1. Ca5Ga2Ge5 (C2/m): DFT (r2SCAN) formation energy from the elements -0.6 eV/atom
2. Ti2TaAl3 (No. 65): DFT (r2SCAN) formation energy from the elements -0.4 eV/atom